| crystal | space group | system | method | result | experimental value |
|---|---|---|---|---|---|
| (100)-oriented TiTaGeSi3 surface | No. 5 | 4.2 Å slab | AM05 | DOS within ~0.2 eV of EF 0.443 states/eV per atom | - |
| (110)-oriented cubic InN surface | - | 7.1 Å slab | RPBE | theoretical min. direct gap 0.689 eV | bulk InN (zincblende, F-43m): band gap = 0.61 eV (direct) |
| Ba2TeS | No. 123 | - | GGA-PBEsol | ε∞ (isotropic average) 5.700; orientationally averaged refractive index in the long-wavelength limit 2.388 | - |
| ScNbP2Br2 | No. 6 | two-dimensional (2D) nanosheet, 2-layer | DFT-LDA | theoretical min. direct gap 0.954 eV | - |
| Ag2CuAl2 | Immm | (001) surface, 20.4 Å film | AM05 | specific surface energy 1.48 J m-2 | - |
| Bi2O2S | I4/mmm | N substituting for O, 1 in 10 | SevenNet-l3i5 (machine-learned potential) | energy of substitution 3.69 eV | - |
| Sr3Fe2O5 | Immm | (010) surface, 3.8 Å film | r²SCAN | total magnetic moment per atom 0.80 μB per atom | - |
| Fe3NiB4 | No. 31 | - | GGA-PBEsol | total magnetic moment per atom 0.29 μB per atom | - |